When TiNbSn4 [I4/mcm] is calculated with r²SCAN, the volume is 22.6 Å³ per atom.
We ran r²SCAN+rVV10 on AgNpSbS4 [Imma] and found that its volume is 25.0 Å³ per atom.
We ran r²SCAN on Ag2SiS3 [C2/c] and found that its volume is 21.4 Å³ per atom.
We ran r²SCAN+rVV10 on AgPSe3 [P2_1/c] and found that its volume is 23.5 Å³ per atom.
When Pd2Ag2Zn [I4/mmm] is calculated with r²SCAN, the volume is 15.4 Å³ per atom.
When BaMgAg2In2 [P-3m1] is calculated with r²SCAN, the volume is 26.6 Å³ per atom.
We ran r²SCAN on TiVIr6 [P4/mmm] and found that its volume is 14.1 Å³ per atom.
We ran r²SCAN on Ba3Pa2As2O5 [I4/mmm] and found that its volume is 22.7 Å³ per atom.
When Li3Pu3VS8 [R-3m] is calculated with r²SCAN, the volume is 21.4 Å³ per atom.
When Nb2Ru5GaSi2 [P4/mbm] is calculated with r²SCAN, the volume is 14.3 Å³ per atom.
When CaCr2P2 [I4/mmm] is calculated with r²SCAN, the volume is 17.3 Å³ per atom.
We ran r²SCAN on Ag3Sc3AlSe8 [R-3m] and found that its volume is 22.6 Å³ per atom.
When YSc2RhPd2Sn3 [Amm2] is calculated with r²SCAN, the volume is 19.9 Å³ per atom.
When Hf2ZrPd3 [P4/mmm] is calculated with r²SCAN, the volume is 18.4 Å³ per atom.
When PdCuSb2 [P-3m1] is calculated with r²SCAN, the volume is 20.0 Å³ per atom.
When Bi3SbAs4 [Pm-3m] is calculated with r²SCAN+rVV10, the volume is 25.9 Å³ per atom.
When BaCaIn2Cl6 [R3] is calculated with r²SCAN+rVV10, the volume is 30.7 Å³ per atom.
When K2SrGaBr5 [Cmc2_1] is calculated with r²SCAN+rVV10, the volume is 35.1 Å³ per atom.
We ran r²SCAN on TaNiRuCu [Pmmm] and found that its volume is 13.2 Å³ per atom.
When NaTiVO5 [C2/c] is calculated with r²SCAN, the volume is 12.4 Å³ per atom.
When Ca2HfRuO6 [P2_1/c] is calculated with r²SCAN, the volume is 12.0 Å³ per atom.
When La4GeBiS2 [P2/m] is calculated with r²SCAN+rVV10, the volume is 29.4 Å³ per atom.
We ran r²SCAN+U on CoCrTeO6 [P-31c] and found that its volume is 10.7 Å³ per atom.
When Hf6Ni2N [C2/m] is calculated with r²SCAN, the volume is 17.2 Å³ per atom.
When Nb4InSiC2 [P-6m2] is calculated with r²SCAN, the volume is 14.9 Å³ per atom.
When BaIrAl3 [Pm-3m] is calculated with r²SCAN, the volume is 22.6 Å³ per atom.
When FeNb3(PO4)6 [R3] is calculated with r²SCAN+U, the volume is 14.1 Å³ per atom.
We ran r²SCAN on HfRuC [P-62m] and found that its volume is 12.4 Å³ per atom.
When Cs2AuPS4 [Pbcm] is calculated with r²SCAN+rVV10, the volume is 30.2 Å³ per atom.
When K2TlCeCl6 [P2_1/c] is calculated with r²SCAN+U, the volume is 33.0 Å³ per atom.
When AcScPd2Ga2 [P-3m1] is calculated with r²SCAN, the volume is 21.0 Å³ per atom.
We ran r²SCAN on Rh2SiSb [P21/m] and found that its volume is 16.4 Å³ per atom.